Calculated properties

amorphous InGaZnO4, O atom (bonded to 2 In and 2 Zn; 3.11 Å from the defect) at an O vacancy holding two H (charge 0; as two H on metals; the missing O was bonded to 3 In and 1 Zn; nearest metals Zn at 1.9 Å, In at 2.2 Å, In at 2.2 Å, In at 2.3 Å and Zn at 3.0 Å); r²SCAN (remark: not checked against measurements; a learned potential made the glass; with the core hole its sign may differ); initial-state O 1s binding energy relative to the average for oxygen in the defect-free film 0.47 eV; initial-state ΔBE(O 1s) vs. the same atom without the defect 0.02 eV